Calculated properties

r²SCAN+U+rVV10 predicts that Cl4KMn (space group P2_1/c) has a maximum atomic magnetic moment μ_max of 3.78 μ_B, a volume magnetization μ0M of 0.29 T and an energy of the lowest non-ferromagnetic order relative to the ferromagnetic state of 2 meV per magnetic atom.

r2SCAN predicts that IrPb2 (space group I4/mcm) has a V/N of 22 A^3/atom.